- rhombohedral As2 Au3 Rb3 in No. 166, 197Au Mössbauer effect: r²SCAN+rVV10 quadrupole splitting (Au) -5.10 mm/s, field gradient Vzz (Au) -47.9 ×10²¹ V/m², field gradient's asymmetry (Au) 0.15
- tetragonal Au1 Cu12 Pt3 in No. 123, 197Au Mössbauer effect: r²SCAN quadrupole splitting (Au) -0.04 mm/s